Simulation summary

ωB97M-V/SMD//B3LYP-D4 predicts that water-induced Si–O bond scission in the SiGe-oxide model cluster Si(OH)₃-OGe(OH)₃ in aqueous media (3 further explicit waters, in pure water, associative path) (remark: this method missed its lab check; the change with temperature is unreliable) has a Gibbs free energy barrier at 80 °C (largest rise from the reactants or any preceding minimum) of 92.0 kJ mol⁻¹, a log₁₀(k_TST/s⁻¹) per bond (pure H₂O, 80 °C) of -0.7, a Gibbs free energy barrier at 160 °C (largest rise from the reactants or any preceding minimum) of 110.3 kJ mol⁻¹ and a log₁₀(k_TST/s⁻¹) per bond (pure H₂O, 160 °C) of -0.3. r2SCAN molecular dynamics predicts that one impact of a neutral 25 eV Ar atom on clean (110)-oriented tungsten surface (incident along the normal, aimed at a point 0.1 Å from the highest W atom, on a line that passes 0.10 Å from W at the top and 1.48 Å from W 2.1 Å below the top, slab at 0 K, depths below the host's highest atom, negative above it) (remark: one trajectory, not a mean) has a potential energy change at 1.2 fs of -0.03 eV, a potential energy change at 7.1 fs of -0.03 eV, a potential energy change at 13 fs of 0.09 eV, a potential energy change at 19 fs of 0.95 eV, a potential energy change at 25.3 fs of 10.66 eV and a potential energy change at 29.6 fs of 21.42 eV. rev-vdW-DF2 gives solid Al2(tmeda)(Me)6 (molecular crystal, space group P21/c, 2 formula units per primitive cell) (remark: this method missed its lab check on differences between like compounds; melting and decomposition are ignored; this method overstates metal-organics' vapor pressures, on average over tenfold; a very soft mode may overstate the entropy and pressure; this functional's sublimation energies depend on the pseudopotentials) a log10 vapour pressure (Pa) at 25 °C of -5.0, a log10 vapour pressure (Pa) at 100 °C of -0.3, a log10 vapour pressure (Pa) at 150 °C of 1.9, a log10 vapour pressure (Pa) at 200 °C of 3.6 and a subl. temp. (VP = 1 mmHg) of 429 K. r2SCAN-D4//ωB97X-D3(BJ) predicts that the gas-phase dissociative electron attachment e⁻ + ZnMe(NHtBu) → ZnMe + NHtBu⁻ (remark: not checked against measurements) has a thermochemical threshold at 0 K of 2.54 eV. hybrid DFT (HSE06) predicts that Sb in an interstitial position in C (space group No. 227) (in the lowest form on its migration path) (remark: a rival form or path lies close; the same calculation in r2SCAN missed its lab check) has a P_min (q = 0), lowest principal value of the elastic dipole tensor Pij (P > 0 for expansion) of 63.6 eV, a second-largest principal component of the elastic dipole tensor for charge state 0 (positive if the defect expands the lattice) of 66.6 eV and a largest principal value of the elastic dipole tensor in charge state 0 (positive for lattice expansion) of 115.7 eV. transition-state theory on HSE06-D3(BJ)//r2SCAN+rVV10 predicts that the reaction CF3C2H4SH → C3H4F3S* + H* (by S-H scission, opening one of the surface's Si-O bonds) on SiOCH model surface of methylated a-SiO₂ (2.8 Si-CH₃/nm², 1.4 OH/nm²) (1.45 nm² cell, gas at 10 Pa) (remark: r2SCAN+rVV10 missed its lab check on sticking probabilities; one patch of a glass that a learned potential made; the product can fall back, so it assumes a further step that takes 1 s; the slab may have a lower form; with estimated vibrations) has a common logarithm of the net per-site reaction rate in s⁻¹ at 150 °C, competition from other reactions ignored of -17.5, a common logarithm of the net per-site reaction rate in s⁻¹ at 250 °C, competition from other reactions ignored of -16.9, a common logarithm of the net per-site reaction rate in s⁻¹ at 350 °C, competition from other reactions ignored of -16.6 and a common logarithm of the net per-site reaction rate in s⁻¹ at 450 °C, competition from other reactions ignored of -16.3. detailed balance with unit sticking on r2SCAN+rVV10//rev-vdW-DF2 gives SiClF₃(ads) on the mixed Mo–Si termination of tetragonal MoSi₂(110) (remark: the same calculation in rev-vdW-DF2 missed its lab check on binding energies) a log10 of the desorption rate constant in s⁻¹ at 200 °C of 10.8, a log10 of the desorption rate constant in s⁻¹ at 300 °C of 11.6 and a log10 of the desorption rate constant in s⁻¹ at 400 °C of 12.1. HSE06 on r2SCAN geometries gives a Zn atom (neighbours O at 1.99, 2.02, 2.03 and 2.07 Å; H at 2.06 Å; nearest metal Zn at 2.92 Å; 2.06 Å from the defect) at interstitial H (charge 0; as H on metal; nearest metals Zn at 2.0 Å, Zn at 2.1 Å, Ga at 2.8 Å, Zn at 2.9 Å and Ga at 3.0 Å) in a-InGaZnO (In:Ga:Zn = 2:2:1) (remark: a learned potential made the glass; this form is never the stable one in HSE06) a s contribution to the local spin moment in the PAW sphere of -0.003 electrons, a p contribution to the atom's net spin in its projector augmented-wave (PAW) sphere of 0.005 electrons and a local d spin magnetization in the PAW sphere of 0.021 electrons. harmonic transition-state theory on rev-vdW-DF2 predicts that CH₂CCH(ads) → CHCCH(ads) + H(ads) on the Rh(211) surface (remark: this method missed its lab check on barriers) has a 200 °C forward rate constant, log10(k/s⁻¹) of 8.4, a 300 °C forward rate constant, log10(k/s⁻¹) of 9.2, a 400 °C forward rate constant, log10(k/s⁻¹) of 9.9 and a log10 of the reverse rate constant in s⁻¹ at 300 °C, per site at unit coverages of 6.8. RPBE//rev-vdW-DF2 gives CH₃NC(CH₃)(O)NCH₃ adsorbed on the Ru(0001) surface (remark: the same calculation in rev-vdW-DF2 missed its lab check) a formation energy ΔEf with respect to gaseous CH₄, NH₃, H₂O and H₂ of 6.08 eV. r2SCAN+rVV10 predicts that a shorted capacitor of tetragonal (P4mm) PbTiO3 (001) between Cr(001) electrodes (17 cation planes thick, ending in TiO2, bcc Cr strained to fit the film, abrupt single-domain model, planes counted from the interface that the polarization points away from) (remark: not checked against measurements) has a local cation–anion polar displacement normal to the interface at cation plane 7 of 0.30 Å, a local cation–anion polar displacement normal to the interface at cation plane 8 of 0.40 Å, a local cation–anion polar displacement normal to the interface at cation plane 9 of 0.30 Å, a local cation–anion polar displacement normal to the interface at cation plane 10 of 0.39 Å, a local cation–anion polar displacement normal to the interface at cation plane 11 of 0.30 Å and a local cation–anion polar displacement normal to the interface at cation plane 12 of 0.39 Å. DFT (r2SCAN) predicts that the γ-line for a rigid shift of 1/6[112̄] on the (111) plane of zinc selenide ZnSe (space group No. 216) (in the glide set, with 2×10²⁰ free holes per cm³) has a modulus of the Burgers vector for this slip of 2.313 Å.